First-principles data

Q: What does TASK give for ordered Sn0.5Ge0.5Se0.75Te0.25 (Pm, monoclinic) (+3.38% shear strain between [010] and [001])?
A: The calculated band gap is 0.99 eV.

Q: What does PBEsol give for ordered K1.5Li0.5O (Pn-3m, cubic) (at 16 GPa)?
A: The calculated band gap is 2.33 eV.

Q: What does r2SCAN+D4 give for alpha-Bi2SeO5 (Aem2, orthorhombic) (-3% biaxial strain in the (100) plane)?
A: The calculated band gap is 3.25 eV.

Q: What does r²SCAN give for LiAgIn2Se4 (I-4)?
A: The calculated band gap is 1.27 eV.